Calculated properties

WC gives W5Mo7 [P2/m] (remark: doubtful) a density of states within about 0.4 eV of the Fermi level of 0.564 states/eV per atom. HSE06 gives Sr2Bi2O2Se3 [C2/m] (at 2 GPa) a calculated smallest direct gap of 1.758 eV. MS-PBEl predicts that VWS3Se [P3m1] (at 4 GPa) has a density of states within about 0.4 eV of the Fermi level of 0.190 states/eV per atom, a spin polarisation near the Fermi level of -46.82 % and a largest spin moment on one atom of 0.916 μB. LDA predicts that Ni3Co2 [C2/c] has a net moment of 1.10 μB/atom.